Calculated properties

At the DFT (r2SCAN) level, the Ru interstitial in 4H-carborundum (net spin 0 μB at charge +2 and 1 μB at charge +1) (remark: this method missed its lab check) shows a transition level above valence band (+2/+1) of 1.68 eV and a transition level below conduction band (+2/+1) of 0.92 eV.

At the hybrid DFT (HSE06) level, Al on Si's site next to interstitial F in α-quartz SiO2 (space group P3221) (net spin 1 μB at charge +1 and 0 μB at charge 0) (remark: the same atoms are lower as another defect) shows a transition level above valence band (+1/0) of 0.12 eV and a transition level below conduction band (+1/0) of 7.70 eV.

At the DFT (r2SCAN) level, substitutional Ge on the B site in cubic boron monoarsenide (space group F4̄3m, cubic) (net spin 0 μB at charge +1 and 1 μB at charge 0) (remark: one charge would lose its carrier to a band; this method missed its lab check) shows a transition level above valence band (+1/0) of 1.39 eV and a transition level below conduction band (+1/0) of -0.01 eV.

At the hybrid DFT (HSE06) level, substitutional Mo on the Sn site in α-tin(II) oxide (remark: an unsure finite-size correction; less sure for a partly filled d or f shell; this method missed its lab check) shows a transition level above valence band (+1/0) of 0.12 eV and a transition level below conduction band (+1/0) of 0.21 eV.

According to G0W0@r²SCAN + r²SCAN relaxation energies, substitutional Au on the Ca site in calcium difluoride (space group Fm3̄m, cubic) (remark: spin-orbit coupling matters here, and is left out; less sure for a partly filled d or f shell; a charge may not be stable; an unsure finite-size correction; the carriers may be the host's own; the host's gap may be too narrow; not converged with the cell's size; not checked against measurements) has a transition level above valence band (+3/+2) of 0.72 eV.

According to DFT (r2SCAN), a defect pair of Al at a substitutional site and Si at a substitutional site in cubic diamond (carbon) (in its lowest form at each charge) (remark: the pair may not be bound) has a transition level above valence band (+1/0) of 2.18 eV, a pressure coefficient of the transition level's height above the valence band (+1/0) of 15 meV/GPa and a pressure coefficient of the transition level's depth below the conduction band (+1/0) of -10 meV/GPa.

According to hybrid DFT (HSE06), substitutional Co on the Ta site in ferroelectric lithium metatantalate (space group R3c, rhombohedral) (remark: less sure for a partly filled d or f shell; the host's gap is unsure; this method missed its lab check) has a transition level above valence band (+3/-1) of 1.40 eV and a transition level below conduction band (+3/-1) of 4.03 eV.

According to r²SCAN+rVV10 with HSE06 band edges + a hydrogenic model with r²SCAN's band mass, substitutional Te on the Sb site in Al₄Sb₃As (space group P4̄3m, cubic) (an ordered alloy) (remark: spin-orbit coupling matters here, and is left out; this method missed its lab check) has a transition level above valence band (+1/0) of 1.40 eV and a transition level below conduction band (+1/0) of 0.02 eV.

According to DD-RSH-CAM, substitutional Pd on the Zr site in hafnium zirconate (space group P1̄, triclinic) (an ordered alloy) (remark: less sure for a partly filled d or f shell) has a transition level above valence band (0/-1) of 2.63 eV, a transition level below conduction band (0/-1) of 3.90 eV, a transition level above valence band (-1/-2) of 3.01 eV, a transition level below conduction band (-1/-2) of 3.52 eV, a transition level above valence band (-2/-3) of 4.82 eV and a transition level below conduction band (-2/-3) of 1.71 eV.

At the r²SCAN with HSE06 band edges level, substitutional Se on the O site in tetragonal lead(II) titanate (on the 1b site with 1 Ti neighbours at a mean 1.76 Å) (remark: an unsure finite-size correction; the host's gap is unsure) shows a transition level above valence band (+6/+1) of 0.52 eV and a transition level below conduction band (+6/+1) of 2.54 eV.

According to r²SCAN with HSE06 band edges, substitutional Fe on the B site in Al₇BN₈ (space group Cm, monoclinic) (an ordered alloy) (remark: less sure for a partly filled d or f shell; a charge may not be stable; the carriers may be the host's own; the host's gap may be too narrow; this method missed its lab check) has a transition level above valence band (-1/-2) of 5.00 eV and a transition level below conduction band (-1/-2) of 0.08 eV.

According to HISS, a defect pair of substitutional C on the Al site and a vacant O site in sapphire (aluminum(III) oxide) (net spin 1 μB at charge -2 and 0 μB at charge -3, in a metastable form at charge -2) (remark: it has rearranged away from the named sites; the same atoms are lower as another defect; one charge is never the lowest (negative U); a lower electronic state was found; this method missed its lab check) has a transition level above valence band (-2/-3) of 3.35 eV and a transition level below conduction band (-2/-3) of 6.09 eV.

According to hybrid DFT (HSE06), a vacancy of Mo beside a vacancy of S in free-standing monolayer 2H-MoS2 (remark: a charge is only barely stable; such values missed their lab check) has a transition level above valence band (+1/0) of 0.12 eV, a transition level below conduction band (+1/0) of 2.10 eV and a transition level relative to the vacuum level (+1/0) of -6.25 eV.

At the r²SCAN+rVV10 with spin–orbit coupling level, Sb_Se in free-standing monolayer penta-PdSe₂ (remark: such values missed their lab check) shows a transition level above valence band (+1/0) of -0.25 eV, a transition level below conduction band (+1/0) of 1.85 eV, a transition level relative to the vacuum level (+1/0) of -5.85 eV, a transition level above valence band (0/-1) of 0.90 eV, a transition level below conduction band (0/-1) of 0.70 eV and a transition level relative to the vacuum level (0/-1) of -4.71 eV.

According to DFT (r2SCAN), Li on Ga's site next to interstitial F in wurtzite GaN (space group P63mc) (net spin 0 μB at charge -1 and 1 μB at charge -2) (remark: this method missed its lab check) has a transition level above valence band (-1/-2) of 1.37 eV and a transition level below conduction band (-1/-2) of 0.99 eV.

According to DFT (r2SCAN), a defect pair of substitutional Mg on the Zn site and substitutional N on the O site in indium gallium zinc oxide (space group P2/m, monoclinic) (with its cations ordered, on the O site with 2 Ga + 2 Zn neighbours at a mean 1.99 Å, net spin 2 μB at charge +3 and 1 μB at charge +2, in a metastable form at charge +3) (remark: one charge is never the lowest (negative U); the pair isn't bound at some charges; one charge would lose its carrier to a band; this method missed its lab check) has a transition level above valence band (+3/+2) of -0.13 eV and a transition level below conduction band (+3/+2) of 1.92 eV.

According to rev-vdW-DF2, single Cu adatom on a freestanding 1T-PtSe₂ monolayer (remark: at one charge the adatom has sunk in, nearly as a split interstitial; such values missed their lab check) has a transition level above valence band (0/-1) of 1.15 eV, a transition level below conduction band (0/-1) of 0.15 eV and a transition level relative to the vacuum level (0/-1) of -4.71 eV.

According to G0W0@r²SCAN + r²SCAN relaxation energies, Au on Al's site in InAl3As4 (space group P-43m) (an ordered alloy) (remark: spin-orbit coupling matters here, and is left out; less sure for a partly filled d or f shell; not converged with the cell's size; not checked against measurements) has a transition level above valence band (-1/-2) of 1.28 eV.

According to DD-RSH-CAM, Re on Zn's site in MgZnO2 (space group Pmc21) (an ordered alloy) (remark: spin-orbit coupling matters here, and is left out; less sure for a partly filled d or f shell; the host's gap may be too wide) has a transition level above valence band (+4/+3) of 0.96 eV, a transition level below conduction band (+4/+3) of 4.77 eV, a transition level above valence band (+3/+2) of 3.36 eV and a transition level below conduction band (+3/+2) of 2.37 eV.

At the HSE06 on r²SCAN geometries level, the Ti interstitial defect in hydrogenated amorphous silicon nitride with excess Si (SiN:H, 13 at.% H) (mean over cells' lowest sites) (remark: not checked against measurements; the glass is a bond-switching model; the guest binds to a flaw of the glass in some cells; charge or spin leaves the guest in some cells; an electronic state is unsure; inside a band) shows a transition level above valence band (+4/+3) of -0.94 eV.

According to HISS, a vacant O site in zirconium(IV) silicate (space group I4₁/amd, tetragonal) (net spin 1 μB at charge -1 and 0 μB at charge -2, in a metastable form at charge -1) (remark: the spin is unsure; this method missed its lab check) has a transition level above valence band (-1/-2) of 6.73 eV and a transition level below conduction band (-1/-2) of 0.69 eV.

According to HISS, substitutional Mn on the Ti site in anatase (titanium(IV) oxide) (net spin 4 μB at charge -1 and 5 μB at charge -2) (remark: this method missed its lab check) has a transition level above valence band (-1/-2) of 3.55 eV and a transition level below conduction band (-1/-2) of 0.92 eV.

According to hybrid DFT (HSE06), Br on F's site in rhombohedral YOF (space group R-3m) (remark: the carriers may be the host's own; a charge may not be stable; the host's gap may be too narrow) has a transition level above valence band (+2/0) of 1.06 eV and a transition level below conduction band (+2/0) of 5.58 eV.

According to DD-r²SCAN, a defect pair of substitutional C on the O site and substitutional Sc on the Hf site in ferroelectric orthorhombic hafnium(IV) oxide (in its lowest form at each charge) (remark: not checked against measurements) has a transition level above valence band (+2/-1) of 3.74 eV, a pressure coefficient of the transition level's height above the valence band (+2/-1) of 5 meV/GPa and a pressure coefficient of the transition level's depth below the conduction band (+2/-1) of 6 meV/GPa.